At the r²SCAN+rVV10 level, Mg4Se3S (Pmn21) (at 300 K) shows a phonon thermal conductivity (κph) of 11 W m-1 K-1, a κ_lat without phonon-isotope scattering of 12 W m-1 K-1, a phonon thermal conductivity for a grain size of 100 nm of 5.5 W m-1 K-1, a lattice contribution to the thermal diffusivity of 7.6 mm²/s, a volumetric heat capacity at constant volume of 1.50 MJ/(m³ K) and a heat-capacity-weighted phonon–phonon linewidth in per cent of frequency of 0.85.
According to r²SCAN+rVV10, Tl2CdGeTe4 (I-42m) (at 300 K) has a phonon thermal conductivity (κph) of 0.36 W m-1 K-1, a κ_lat without phonon-isotope scattering of 0.37 W m-1 K-1, a phonon thermal conductivity for a grain size of 100 nm of 0.33 W m-1 K-1, a lattice contribution to the thermal diffusivity of 0.28 mm²/s, a volumetric heat capacity at constant volume of 1.28 MJ/(m³ K) and a heat-capacity-weighted phonon–phonon linewidth in per cent of frequency of 6.4.